Q: What does r²SCAN-D4/SMD//B3LYP-D4 give for the aqueous cleavage of the In-O bond of In(OH)2(H2O)-OZn(OH)(H2O)2 (a cluster model of an oxide of In, Ga, Zn or Sn, such as IGZO or ITO) by HF (microsolvated by 3 extra waters, 1 mol/L etchant, metal binds the entering ligand first) (remark: this method missed its lab check; includes the metal's uptake of water; the metal may hold too few waters; forms with a further bridge, which can be much lower, were left out)?
A: The free energy of the In–F bond-forming transition state TS1 relative to the isolated reactants at 25 °C is -29.9 kJ/mol, the G(intermediate) − G(separated reactants) at 25 °C (bond intact, new non-aqua ligand on the metal) is -54.8 kJ/mol, the Gibbs energy of the In–O cleavage transition state (TS2) at 25 °C measured from the reactants at infinite separation is -22.7 kJ/mol and the free energy of the product complex with respect to the isolated reactants at 25 °C is -39.1 kJ/mol.

Q: What does PBE0-D3(BJ)/SMD//B3LYP-D4 give for aqueous Si-Si bond oxidation with H2O2 as the oxidant in the Si(OH)3-Si(SiH3)2GeH3 cluster used to model SiGe (stepwise oxidative pathway, 1 M etchant, 3 added explicit waters) (remark: this method missed its lab check; in ωB97M-V/SMD it lies below a neighboring minimum, so is no barrier from that side)?
A: The ΔG_TS1 referenced to the separate reactants (Si–O bond making and H transfer, T = 25 °C) is 68.4 kJ/mol.

Q: What does LC-ωPBE-D3(BJ)/SMD//B3LYP-D4 give for Si–F bond cleavage in Si(OH)3-F by H2O in aqueous solution (etchant at 1 mol/L, no additional explicit waters, associative path) (remark: this method missed its lab check; in ωB97M-V/SMD it lies below a neighboring minimum, so is no barrier from that side)?
A: The free energy of the Si–O bond-forming transition state TS1 relative to the isolated reactants at 25 °C is 39.4 kJ/mol.

Task: estimate the PBE0-D3(BJ)/SMD//B3LYP-D4 result for aqueous-phase scission of the indium–oxygen bond in InCl2(H2O)-OIn(OH)2(H2O) (a molecular model for In2O3) by H3PO4 (microsolvated by 3 extra waters, 1 mol/L etchant, metal binds the entering ligand first) (remark: this method missed its lab check; in ωB97M-V/SMD it lies below a neighboring minimum, so is no barrier from that side; includes the metal's uptake of water; the metal may hold too few waters; forms with a further bridge, which can be much lower, were left out).
Answer: ΔG_TS1 referenced to the separate reactants (In–O bond making and H transfer, T = 25 °C) -59.0 kJ/mol

Q: What does LC-ωPBE-D3(BJ)/SMD//B3LYP-D4 give for the aqueous oxidation of the Si-As bond of SiH2(OH)-AsH2 (a cluster model of arsenic-doped silicon) by H2O2 with HF (microsolvated by 3 additional waters, 1 M etchant with its components preassociated, oxidation via a stepwise route) (remark: this method missed its lab check; no saddle was found, so a constrained structure stands in for it; in ωB97M-V/SMD it lies below a neighboring minimum, so is no barrier from that side)?
A: The ΔG_TS1 referenced to the separate reactants (Si–O bond making and H transfer, T = 25 °C) is 84.9 kJ/mol.

Task: estimate the LC-ωPBE-D3(BJ)/SMD//B3LYP-D4 result for the aqueous cleavage of the Si-H bond of SiF3-H by OH⁻ with N(CH3)4⁺ (associative mechanism, 3 additional explicit waters, preformed etchant complex at 1 mol/L) (remark: this method missed its lab check; no saddle was found, so a constrained structure stands in for it).
Answer: free energy of the Si–O bond-forming transition state TS1 relative to the isolated reactants at 25 °C 28.4 kJ/mol

Task: estimate the PBE0-D3(BJ)/SMD//B3LYP-D4 result for the aqueous oxidation of the Si-Si bond of Si(OH)3-SiH2F (a cluster model of silicon) by H2O2 (3 further explicit waters, etchant at 1 mol/L, multistep oxidation) (remark: this method missed its lab check; in ωB97M-V/SMD it lies below a neighboring minimum, so is no barrier from that side).
Answer: ΔG_TS1 referenced to the separate reactants (Si–O bond making and H transfer, T = 25 °C) 26.7 kJ/mol

Q: What does ωB97M-V/SMD//B3LYP-D4 give for the aqueous cleavage of the Si-O bond of Si(CH3)2-O in the ring Si(CH3)2O(SiH2O) (a cluster model of a low-k organosilicate) by F⁻ (associative pathway, 3 additional explicit waters, etchant concentration 1 mol/L) (remark: this method missed its lab check)?
A: The free energy of the Si–F bond-forming transition state TS1 relative to the isolated reactants at 25 °C is 34.7 kJ/mol, the ΔG(separated reactants → intermediate adduct) at 25 °C is 3.5 kJ/mol, the Gibbs energy of the Si–O cleavage transition state (TS2) at 25 °C measured from the reactants at infinite separation is 7.6 kJ/mol and the free energy of the product complex with respect to the isolated reactants at 25 °C is -58.3 kJ/mol.